First-principles data

According to DFT (r2SCAN), B on Si's site near the interface of SiO2 on Si(001) (model 2) (2.8 Å from interface 1 on the Si side) (remark: one site in one model; shallow levels aren't counted; includes a wider rearrangement of the stack) has an equilibrium charge state for any Fermi level position in the Si gap of -1 e.
According to DFT (r2SCAN), a pair of substitutional silver (replacing copper) and interstitial boron atoms in Cu (Fm-3m) (supercell of 108 sites, pair distance 2.93 Å, 3 shared host neighbours, B with 6 neighbouring Cu) has a d_min(B-Cu) of 1.94 Å.
At the r2SCAN with HSE06 band edges + a polaron self-interaction correction level, a Bi substitutional on Zn (Bi(Zn)) in MgZn3Se4 (P-43m) (chemically ordered alloy) shows a ZPL (h⁺ capture at q = 0) of 1.94 eV, an E_rel (h⁺ capture at q = 0) of 0.77 eV, a ⟨ħω⟩ (h⁺ capture, initial q = 0) of 15 meV, a lower-bound Huang-Rhys factor for capture of a hole by the defect with charge 0 of 52.3, a classical barrier for nonradiative hole capture in charge state 0 of 0.44 eV and a photoluminescence linewidth at 300 K for recombination of a valence-band hole with the defect in charge state 0 of 0.48 eV.
According to r2SCAN molecular dynamics, one impact of a neutral 5 eV H atom on adsorbate-free Si0.5Ge0.5(100) with p(2×2) dimer buckling (incident along the normal, aimed at a point 0.1 Å from the highest Si atom, on a line that passes 0.10 Å from Si 0.9 Å below the top and 1.97 Å from Ge 3.1 Å below the top, slab at 0 K) (remark: one trajectory, not a mean) has a final Ek(remaining atoms) at t = 75 fs of 0.13 eV, a change in potential energy ΔU at the end of the trajectory, t = 75 fs of 0.32 eV and a final energy loss to the surrounding solid through damping after 75 fs of 0.00 eV.
According to r2SCAN+rVV10//rev-vdW-DF2, Ni(CH2CHCH2)2 on Al/Ni-terminated NiAl(110) with 5.3 preadsorbed C2H5 per nm² (supercell area of 0.94 nm²) (remark: the same calculation in rev-vdW-DF2 missed its lab check on clean surfaces; the layer has a lower arrangement that the search missed) has a binding energy to the surface (negative if bound) of -0.61 eV.
According to LC-ωPBE-D3(BJ)/SMD//B3LYP-D4, the Nb-O hydrolysis step in acidic wet etching of Nb2O5 (modeled by the NbO(OH)2-ONbO(OH)2 cluster) with aqueous H3O⁺ (microsolvated by 3 additional H2O, c(etchant) = 1 mol/L, bond hydrolysis) (remark: this method missed its lab check; includes the metal's uptake of water; the metal may hold too few waters; forms with a further bridge, which can be much lower, were left out) has a G(reactant complex) − G(separated reactants) at 25 °C of -20.4 kJ/mol, a ΔG‡ (Nb–O cleavage, 25 °C, vs. separated reactants) of 6.8 kJ/mol and a relative free energy of the product complex (PC) at 25 °C, with the sum of the isolated reactants set to zero of -0.8 kJ/mol.
At the r2SCAN+rVV10 level, the reaction Ge-Se + HF → Ge-F + H-Se of one molecule with one Ge-Se bond in GeSe in non-crystalline form (at one typical 2.4 Å bond of the attacked GeSe4 unit, leaving Se shared by 2 Ge with a bond angle of 98°, molecule adjacent prior to reaction) (remark: a learned potential made the glass) shows a net atomic charge on the attacked Ge (Bader) of 0.94 e, a Bader effective charge of the departing Se atom of -0.57 e, a Bader charge q of the F from the incoming molecule of -0.80 e and a q_Bader(transferred H) of 0.70 e.
According to rev-vdW-DF2, atomic Cl adsorbed on Al/Cu-terminated θ-CuAl2(101) (remark: this method missed its lab check on binding energies) has a G_ads (harmonic), 10 Pa, 200 °C of -2.85 eV, a G_ads (harmonic), 10 Pa, 300 °C of -2.65 eV and a G_ads (harmonic), 10 Pa, 400 °C of -2.44 eV.
At the B3LYP-D4/C-PCM level, the transition state in the aqueous oxidation of the Si-Si bond of Si(OH)3-SiH2BH3⁻ (a cluster model of boron-doped silicon) by H2O2 (3 further explicit waters, etchant at 1 mol/L, one-step oxidation; at this point: 2 Si-O bonds form, Si-Si breaks, O-O breaks and 3 H transfers) shows a Si–Si_LG distance (LG: leaving group) of 2.432 Å, an absolute value of the imaginary frequency of 449 cm-1, a length of the forming Si–O bond of 1.799 Å and a ∠(incoming group···central atom–leaving group) of 79 deg.
According to r2SCAN with a full core hole, an O atom (of a hydroxyl; neighbours Ga at 1.93 Å (which has 5 O), Zn at 2.18 Å (5 O), Zn at 2.24 Å (5 O); H at 0.971 Å; 0.97 Å from the defect) at interstitial H (charge +1; as a hydroxyl; nearest metals Ga at 2.3 Å, Zn at 2.6 Å, Zn at 2.6 Å, Ga at 3.0 Å and Zn at 3.3 Å) in amorphous Ga-Zn-O with Ga:Zn = 2:1 (1 eV broadening, energies calibrated against the measured ZnO peak) (remark: not checked against measurements; a learned potential made the glass) has an absolute height of the 1st of 3 peaks in the oxygen K-edge absorption spectrum of 2.00 Mb, a σ_abs at O K-edge peak 2 of 3 of 0.67 Mb and an O K-edge NEXAFS cross section at the 3rd of 3 maxima of 0.59 Mb.
At the harmonic transition-state theory on rev-vdW-DF2 level, MoOCl4* → MoCl4* + O* on Mo(321) precovered with 7.2 Cl/nm² (supercell area of 1.11 nm²) (remark: this method missed its lab check on clean surfaces' barriers; an adsorbed state may be short-lived; it may split as it lands; the layer rearranges into a higher form than its reference, and a lower one may exist; further bonds break past the saddle) shows a log10 of the forward rate constant in s⁻¹ at 200 °C of 12.3, a log10 of the forward rate constant in s⁻¹ at 300 °C of 12.4 and a log10 of the forward rate constant in s⁻¹ at 400 °C of 12.4.
According to PBEsol on HSE06 geometries, the S-Mg pair (S(O)–Mg(Si)) in alpha-quartz SiO2 (charge -1, spin 1/2, about C1 symmetry, nucleus: Si with 3 O at 1.61 Å and 1 S at 2.08 Å, 2.08 Å from the atom with the most spin) has a ∫(ρ↑ − ρ↓) dV over the atom's Voronoi cell of 0.021 electrons.